Calculated properties

* Ba2SbAsO6 (space group No. 225): LDA volume 13.5 Å³/atom